GGA-PBE predicts that rock-salt NbC(0 0 1) surface (Fm-3m) (slab thickness = 6.7 Å) has a surface energy per unit area of 1.42 J/m^2. As measured, NbC (Fm-3m) has a mean surface energy of 2.35 J/m².
PBE+D3(BJ) predicts that Cu(1 1 0) surface (slab thickness = 8.8 Å) (remark: doubtful: it includes the strain energy of another functional's geometry) has a surface energy per unit area of 2.46 J/m^2. As measured, Cu (Fm-3m) has a mean surface energy of 1.67 J/m².
PET-MAD-S 1.6 (machine-learned potential) gives orthorhombic SrCuO2(0 0 1) surface (slab thickness = 5.9 Å) a surface energy per unit area of 1.07 J/m^2.
optB88-vdW predicts that Si2CGe(11-20) surface (P3m1) (slab thickness = 7.0 Å) (remark: doubtful: it includes the strain energy of another functional's geometry) has a surface energy per unit area of 0.96 J/m^2.
GGA-PBE predicts that TlBiTe2(11-20) surface (R-3m) (slab thickness = 4.5 Å) (remark: doubtful: it includes the strain energy of another functional's geometry) has a surface energy per unit area of 0.18 J/m^2.
WC predicts that PbSn(0 0 1) surface (Pmma) (slab thickness = 13.4 Å) (remark: doubtful: it includes the strain energy of another functional's geometry) has a surface energy per unit area of 0.70 J/m^2.
r²SCAN predicts that Cu2Al3(1 0 1) surface (I4/mmm) (slab thickness = 8.2 Å) (remark: doubtful: it includes the strain energy of another functional's geometry) has a surface energy per unit area of 1.25 J/m^2.
PET-OMat-S (machine-learned potential) predicts that ordered Ta0.5Nb0.5N(11-20) surface (P-6m2) (slab thickness = 4.4 Å) has a surface energy per unit area of 2.63 J/m^2.
PET-OMat-S (machine-learned potential) gives LaIr2Si2(1 0 0) surface (P4/nmm) (slab thickness = 6.3 Å) a surface energy per unit area of 1.41 J/m^2.
PET-MAD-S 1.6 (machine-learned potential) predicts that ordered Mg0.5Zn0.5Se(11-20) surface (P3m1) (slab thickness = 8.3 Å) has a surface energy per unit area of 0.43 J/m^2.
GGA-PBEsol gives AuInTe2(11-20) surface (P3m1) (slab thickness = 4.5 Å) a surface energy per unit area of 0.17 J/m^2.
PW91 gives Cs3BrI2(1 0 0) surface (Cmmm) (slab thickness = 6.3 Å) (remark: doubtful: it includes the strain energy of another functional's geometry) a surface energy per unit area of 0.11 J/m^2.
MACE-MPA-0 (machine-learned potential) gives TaNbCN(11-20) surface (P3m1) (slab thickness = 6.0 Å) a surface energy per unit area of 2.35 J/m^2.
LDA gives vacancy-ordered double perovskite Rb2PdCl6(1 1 1) surface (slab thickness = 22.8 Å) (remark: doubtful: it includes the strain energy of another functional's geometry) a surface energy per unit area of 0.14 J/m^2.
PET-OMat-S (machine-learned potential) gives the (110) surface of tetragonal zircon BiVO4 (I41/amd) (7.8 Å film) a surface energy per unit area of 0.51 J/m^2.
WC predicts that hcp Ag(0001) surface (P63/mmc) (slab thickness = 12.0 Å) (remark: doubtful: it includes the strain energy of another functional's geometry) has a surface energy per unit area of 0.99 J/m^2. Measurements on Ag (Fm-3m) find a mean surface energy of 1.14 J/m² (crystal-vapour).